Calculations on a neutral vanadium-on-W antisite defect in cubic VW (Fd-3m) (32-atom simulation cell) with r2SCAN yield a density of states within about 0.4 eV of the Fermi level of 1.012 states/eV per atom.
With GAM, we obtain for the (110) surface of VW2Ge3Si3 (I4mm) (9.1 Å film) a work function of 4.11 eV.
Calculations on tetragonal PtNiAuGa (P4mm) with r²SCAN+rVV10 yield a density of states within about 0.4 eV of the Fermi level of 0.365 states/eV per atom.
Calculations on monoclinic BaCuCrTe3 (P21/m) with PBEsol yield an elastic Debye temperature of 198.8 K.
Calculations on V_Ag (q = 0) in rhombohedral Pt4Ag (R-3m) (35-atom simulation cell) with vdW-DF2 yield a density of states within about 0.4 eV of the Fermi level of 1.267 states/eV per atom.
Calculations on the (110) face of tetragonal W2MoGe2Si4 (I4mm) (film thickness 4.6 Å) with r2SCAN yield a work function of 4.48 eV.
With r²SCAN+rVV10, we obtain for Fe substituting for V in MgVO3 (Cmcm) (1 in 8) a net spin moment of the cell of 11 μB and a largest spin moment on one atom of 3.696 μB.
With PBEsol, we obtain for Sb_i (q = 0) in hexagonal Al3AsSb2 (P63mc) (48-atom simulation cell) (remark: doubtful) a net spin moment of the cell of 0.100 μB and a largest spin moment on one atom of 0.010 μB.
Calculations on Ru_Ti (q = 0) in hexagonal Ti3Ru2Sn3 (P-62m) (24-atom simulation cell) with HSE06 yield a density of states within about 0.4 eV of the Fermi level of 0.411 states/eV per atom.
With optB88-vdW, we obtain for the (10-10) surface of Sc2RhGa3 (P63/mmc) (9.1 Å film) a work function of 3.72 eV.
With PBEsol, we obtain for the (010) surface of Mn2Al3Si2 (Cm) (4.5 Å film) (remark: doubtful: the cells may differ in a second way, such as a distortion that only some of them made, so their differences needn't come from the stated change) a surface energy of 2.01 J/m².
With LDA, we obtain for a slab cut parallel to the (10-11) plane of SrO (~15 Å thick, outermost O replaced by S) a theoretical smallest direct gap of 1.242 eV.
With r2SCAN, we obtain for P substituting for Zn in ilmenite-type ZnSnO3 (R-3) (12.5% P) a lattice constant a of 5.322 Å, a lattice constant c of 14.36 Å, a mean distance from the doped site to its 6 nearest neighbours of 2.232 Å and a change in volume per atom of 3.017 %.
With PET-OMAD-S (machine-learned potential), we obtain for the (100) surface of SrMg2Ir2 (I4/mmm) (8.7 Å film) a surface energy of 1.16 J/m².
With r2SCAN, we obtain for V_Ga (q = 0) (site 2 of 2) in triclinic BaGa2SiSe6 (P1) (30-atom simulation cell) a net spin moment of the cell of 1 μB and a largest spin moment on one atom of 0.369 μB.
Calculations on the (100) surface of Mn2AlSi (I4/mmm) (3.7 Å film) with PBEsol+SOC yield a largest spin moment on one atom of 3.024 μB and a largest orbital moment on one atom, in size of 0.023 μB.